Computed values

According to r²SCAN, hexagonal InNi2Sc in P63/mmc has a mean atoms-in-molecules (AIM) charge on Sc of 1.51 e, a mean atoms-in-molecules (AIM) charge on Ni of -0.74 e and a mean atoms-in-molecules (AIM) charge on In of -0.02 e.
At the r²SCAN level, monoclinic AgRuS2O8 in C2/m shows a mean atoms-in-molecules (AIM) charge on Ag of 0.82 e, a mean atoms-in-molecules (AIM) charge on Ru of 1.71 e, a mean atoms-in-molecules (AIM) charge on S of 4.05 e and a mean atoms-in-molecules (AIM) charge on O of -1.33 e.